First-principles data

O vacancy with added 2 F near the interface of La-doped HfO2/SiO2 on Si(001), 0.2 Angstrom into the amorphous HfO2 layer from interface 2, the first SiO2–HfO2 interface by HSE06 (remark: one site in one model; includes a wider rearrangement of the stack; a lower structure may be missing; not checked against measurements) => binding energy (positive if bound) relative to 2 separate atoms of interstitial F 4.0 Å into the amorphous HfO2 (Fermi level at the VBM of Si) 1.38 eV, binding energy (positive if bound) relative to 2 separate atoms of interstitial F 4.0 Å into the amorphous HfO2 (Fermi level at mid-gap of Si) 1.38 eV, binding energy (positive if bound) relative to 2 separate atoms of interstitial F 4.0 Å into the amorphous HfO2 (Fermi level at the CBM of Si) 1.38 eV